compound; symmetry; theory; hydrolysis energy (forming H2S) [eV per H₂O]
LiRhS2; No. 164; r2SCANh; 0.07